Computed values

At the DFT (r2SCAN) level, tetragonal Ga₂MgSr₃ (P4/mmm, #123) shows a calculated band gap of 0.00 eV.